Computed values

- ClF3 (chlorine trifluoride) (Pnma): diffusion Monte Carlo on cohesion (with LDA's fixed nodes) cohesive energy by diffusion Monte Carlo 1.40 eV per atom